Calculated properties

With PET-OMat-S+D3(BJ) (machine-learned potential), we obtain for Ca2LaInS4 in Cmmm a V/N of 25 Å^3/atom.

With r2SCAN, we obtain for CsPdO₆Cl in P312, no. 149 a V/N of 15 Å^3/atom.